Calculated properties

[r2SCAN+D3(BJ)] MgZnO2 [R-3m, #166] (remark: doubtful: it includes the strain energy of another functional's geometry): structural energy difference relative to the Cm form = -30.94 meV/atom
[DFT (LDA)] CuZr [R-3m, #166] (remark: doubtful: it includes the strain energy of another functional's geometry): structural energy difference relative to the Cm form = 336.4 meV/atom